Calculations on TiVSiGe (Pmmn, No. 59) (superlattice period 1 + 1) with PET-OMat-S (machine-learned potential) yield an E_form of -0.35 eV/atom.